Calculations on MgHg2S2Se [P3m1] with PBEsol yield a V/N of 25.6 Å3/atom.

As measured, the (110) surface of ZnSe (F-43m) has an ionisation energy of 6.82 eV ((110) face, photothreshold). Calculations on the (1 1 0) surface plane of ZnSe (8.1 Å thick) with PBE yield an ionization energy of 5.73 eV.

Experiment gives AlP (sphalerite, F-43m) a band gap of 2.5 eV (298 K). Calculations on wurtzite AlP [P63mc] with PBEsol+D3 yield a theoretical VBM–CBM gap of 1.82 eV.

In the lab, bulk BP (adamantine, F-43m) shows a band gap of 2.0 eV (300 K). With HSE06, we obtain for the (11-20) surface plane of BP [R-3m] (6.4 Å thick) a theoretical VBM–CBM gap of 1.09 eV.

Calculations on a film with its surfaces parallel to the (100) planes of ordered Sn0.5Ge0.5 (t ≈ 11 Å, outermost Sn atoms replaced with Pb) with PBEsol yield a WF of 3.99 eV.

With PBEsol, we obtain for the (010) surface of HfTaSi [Ima2] (6.3 Å film) an E_surf of 3.19 J/m².

With PBEsol, we obtain for GaAlSe3 [Cc] an avg. distance from Ga to its 4 NNs of 2.432 Å.

With PBE, we obtain for HfScGaAl [Imma] a V/N of 18.9 Å3/atom.

Calculations on the (0 1 0) surface plane of ordered Hf0.5Ti0.5O2 [Pc] (4.9 Å thick) with LDA yield an electron affinity (EA) of 4.62 eV.

Calculations on C at the P position in Y2PF3 [Cmmm] (1 in every 4 substituted) with vdW-DF-C09 (remark: doubtful: it includes the strain energy of another functional's geometry) yield an energy of substitution of 3.44 eV.

With PBEsol, we obtain for the (10-10) surface plane of C14 Be2V [P63/mmc] (3.8 Å thick) a mean distance to the closest neighbouring atom of 2.125 Å, a film thickness measured between the outermost atomic centers of 2.224 Å and a shortest interatomic distance of 2.071 Å.

Calculations on neutral interstitial Cr in Cr2O3 [R-3c] (calculated in a cell of 40 atoms) with PBEsol yield a maximum atomic displacement in the host lattice of 0.190 Å.